Simulation summary

formula, case, theory, remark, result
adlayer of NO on Al-terminated D023-ZrAl3(110), cell cross-section 1.47 nm^2, optB88-vdW//rev-vdW-DF2, not checked against measurements; the surface itself rearranges, integral adsorption energy per adsorbate at 8.2 nm⁻² (negative if bound) -2.69 eV
an adlayer of NO on Al/Cu-terminated η2-CuAl(001) (axes b < c < a), 1.23 nm² cell, optB88-vdW//rev-vdW-DF2, not checked against measurements, integral adsorption energy per adsorbate at 0.8 nm⁻² (negative if bound) -2.79 eV
adlayer of CO on the Al-terminated (10-11) surface of Ni2Al3, cell cross-section 1.21 nm^2, rev-vdW-DF2, not checked against measurements; lies above a mixture of thinner and denser layers in rev-vdW-DF2, integral adsorption energy per adsorbate at 8.3 nm⁻² (negative if bound) -0.88 eV
adlayer of cod on Al/Cu-terminated θ-CuAl2(101), "1.41 nm² cell, cod: 1,5-cyclooctadiene", RPBE//rev-vdW-DF2, not checked against measurements, integral adsorption energy per adsorbate at 0.7 nm⁻² (negative if bound) 0.44 eV; integral adsorption energy per adsorbate at 1.4 nm⁻² (negative if bound) 0.59 eV; integral adsorption energy per adsorbate at 2.1 nm⁻² (negative if bound) 0.54 eV; integral adsorption energy per adsorbate at 2.8 nm⁻² (negative if bound) 0.74 eV; integral adsorption energy per adsorbate at 3.6 nm⁻² (negative if bound) 1.35 eV
MoO2-covered Mo(321), cell cross-section 1.11 nm^2, RPBE//rev-vdW-DF2, not checked against measurements; at best metastable in rev-vdW-DF2, integral adsorption energy per adsorbate at 9.0 nm⁻² (negative if bound) -4.82 eV; integral adsorption energy per adsorbate at 10.8 nm⁻² (negative if bound) -3.97 eV